First-principles data

* Ga vacancy with added H near the interface of amorphous SiO2 on β-Ga2O3(-201), 2.5 Å inside β-phase Ga2O3 from interface #1: r²SCAN (remark: one site in one model; a metastable level in HSE06; the same calculation in HSE06 missed its lab check) thermodynamic transition level ε(-1/-2) relative to the β-Ga2O3 VBM 0.98 eV
* C on O's site near the interface of amorphous Al2O3 on β-Ga2O3(-201), 0.8 Å inside β-phase Ga2O3 from interface #1: TASK (remark: one site in one model; a metastable level in HSE06; the defect moves or rebonds away from this site; includes a wider rearrangement of the stack; the same calculation in HSE06 missed its lab check) thermodynamic transition level ε(+6/+5) relative to the β-Ga2O3 VBM 2.19 eV